First-principles data

crystal; symmetry; system; theory; CBM effective mass [mₑ]
SrPbLa4O8; Amm2; -; BLYP; 1.94
monoclinic gallium telluride; -; nanosheet, 1 layer; PBE+D3(BJ); 0.31